Calculated properties

At the r2SCAN+rVV10 level, the polar Pca2₁ phase of ZrO2 with 3.12 cat.% Be and compensating vacancies on 1.56% of O sites (0% biaxial strain relative to the polar phase's (001) plane, lowest-energy orientation for this phase, one Zr31BeO63 SQS cell) shows an effective coordination of Be atoms of 3.0, a mean bond length around Be of 1.565 angstrom, an effective coordination of Zr atoms of 6.6, a mean bond length around Zr of 2.141 angstrom, an effective coordination of O atoms of 3.3 and a mean bond length around O of 2.115 angstrom.